{"formula": "BaGe2RhSn", "sg": "I4mm, No. 107", "xc": "PBEsol+DMFT", "maximum long-time d-shell magnetic moment in the paramagnetic phase [μ_B]": 0.000, "largest instantaneous d-electron local moment [μ_B]": 1.134, "quasiparticle mass enhancement factor m*/mb": 1.034}
{"formula": "L10 MnPd", "case": "-1.5% [110] uniaxial strain", "xc": "PBEsol+DMFT", "maximum long-time d-shell magnetic moment in the paramagnetic phase [μ_B]": 3.972, "largest instantaneous d-electron local moment [μ_B]": 4.050}
{"formula": "Mg6NiPd4Pt", "sg": "I4/mmm, No. 139", "case": "ε = +1.6% along [001], all other strain components zero", "xc": "PBEsol+DMFT", "maximum long-time d-shell magnetic moment in the paramagnetic phase [μ_B]": 0.067, "largest instantaneous d-electron local moment [μ_B]": 0.880, "quasiparticle mass enhancement factor m*/mb": 1.082}
{"formula": "NbO3Sr", "sg": "P4/mbm, No. 127", "xc": "PBEsol+DMFT", "maximum long-time d-shell magnetic moment in the paramagnetic phase [μ_B]": 0.182, "largest instantaneous d-electron local moment [μ_B]": 1.494, "quasiparticle mass enhancement factor m*/mb": 1.240}
{"formula": "Mg4NiZn3", "sg": "P4/mmm", "xc": "PBEsol+DMFT", "maximum long-time d-shell magnetic moment in the paramagnetic phase [μ_B]": 0.065, "largest instantaneous d-electron local moment [μ_B]": 0.865, "quasiparticle mass enhancement factor m*/mb": 1.096}
{"formula": "AgAl2Co4Cu", "sg": "Cmmm, No. 65", "xc": "PBEsol+DMFT", "maximum long-time d-shell magnetic moment in the paramagnetic phase [μ_B]": 0.906, "largest instantaneous d-electron local moment [μ_B]": 1.575, "quasiparticle mass enhancement factor m*/mb": 2.875}
{"formula": "Cs2PdS2", "sg": "Immm, No. 71", "xc": "PBEsol+DMFT", "maximum long-time d-shell magnetic moment in the paramagnetic phase [μ_B]": 0.000, "largest instantaneous d-electron local moment [μ_B]": 0.788}
{"formula": "InNiPt2", "sg": "P4/mmm, No. 123", "xc": "PBEsol+DMFT", "maximum long-time d-shell magnetic moment in the paramagnetic phase [μ_B]": 0.466, "largest instantaneous d-electron local moment [μ_B]": 1.042, "quasiparticle mass enhancement factor m*/mb": 2.190}
{"formula": "Fe2GaMn", "sg": "Fm-3m, No. 225", "case": "in the unit cell of MnFe2Si", "xc": "PBEsol+DMFT", "maximum long-time d-shell magnetic moment in the paramagnetic phase [μ_B]": 2.321, "largest instantaneous d-electron local moment [μ_B]": 2.772}
{"formula": "Au4HfMn", "sg": "C2/m, No. 12", "case": "+3% [010]/[100] shear strain", "xc": "PBEsol+DMFT", "maximum long-time d-shell magnetic moment in the paramagnetic phase [μ_B]": 3.933, "largest instantaneous d-electron local moment [μ_B]": 4.015}
{"formula": "CoCuPd", "sg": "Imm2, No. 44", "xc": "PBEsol+DMFT", "maximum long-time d-shell magnetic moment in the paramagnetic phase [μ_B]": 1.720, "largest instantaneous d-electron local moment [μ_B]": 1.895}
{"formula": "O4PtRu", "sg": "Cmmm, No. 65", "case": "under an applied pressure of 6 GPa", "xc": "PBEsol+DMFT", "maximum long-time d-shell magnetic moment in the paramagnetic phase [μ_B]": 1.208, "largest instantaneous d-electron local moment [μ_B]": 1.815}
{"formula": "Cl6MnRbSc", "sg": "P312, No. 149", "xc": "PBEsol+DMFT", "maximum long-time d-shell magnetic moment in the paramagnetic phase [μ_B]": 4.874, "largest instantaneous d-electron local moment [μ_B]": 4.886}
{"formula": "BaCoO6Si", "sg": "P312, No. 149", "xc": "PBEsol+DMFT", "remark": "not the ground state", "maximum long-time d-shell magnetic moment in the paramagnetic phase [μ_B]": 2.657, "largest instantaneous d-electron local moment [μ_B]": 2.957}
{"formula": "AsGe2Ti3Zr3", "sg": "P-62m, No. 189", "xc": "PBEsol+DMFT", "maximum long-time d-shell magnetic moment in the paramagnetic phase [μ_B]": 0.090, "largest instantaneous d-electron local moment [μ_B]": 1.639, "quasiparticle mass enhancement factor m*/mb": 1.105}
{"formula": "CGa2Ni2Y", "sg": "P4/mmm, No. 123", "xc": "PBEsol+DMFT", "maximum long-time d-shell magnetic moment in the paramagnetic phase [μ_B]": 0.032, "largest instantaneous d-electron local moment [μ_B]": 1.027, "quasiparticle mass enhancement factor m*/mb": 1.081}